Compound & Case & Functional & Remark & Result \\
\hline
bare W(110) & surface W atom (bonded to 2 H and 10 W; level with the adsorbate-free surface's top heavy atom) beside reacted H2Se (split into Se (on W) and 2 × H (on W)), coverage 0.88 per nm² & r2SCAN on r2SCAN+rVV10 geometries & other products may be lower & Bader atomic charge q(W) in the electronic ground state 0.23 e; net Bader charge of the core-ionized tungsten atom, core-hole charge included -0.35 e \\
α-cristobalite SiO2(101) with 4.9 single silanols per nm² & W atom (in CH3F4W; bonded to 4 F and C, and to O of the surface) of the adsorbed product of the step O-WF5* + AlMe3 → O-WMeF4* + AlMe2F (earlier: WF6 binds at O-H and loses F as HF), coverage 0.61 per nm² & r2SCAN on r2SCAN+rVV10 geometries & the product may have lower forms & Bader atomic charge q(W) in the electronic ground state 3.12 e \\